First-principles data

[r2SCAN] non-crystalline InGaZnO4 formed by cooling at 270 kelvin per picosecond, In atom (bonded to 5 O; 3.69 Å from the defect) at an O vacancy (charge +2; the missing O was bonded to 1 In, 1 Ga and 1 Zn; nearest metals In at 2.6 Å, Zn at 2.7 Å, Zn at 2.8 Å, Ga at 2.9 Å and In at 3.1 Å) (remark: such values missed their lab check, which had only other elements; a learned potential made the glass; includes a lasting rearrangement of the glass): ¹¹⁵In C_Q = 263 MHz, η (EFG) = 0.30